Simulation summary

AuTlGa (Imma, No. 74) by PET-OMAD-S (machine-learned potential) (remark: doubtful: the cell and its end members may not have kept one structure) -> mixing energy relative to AuTl2 and AuGa2 in the I4/mcm structure 33.38 meV per atom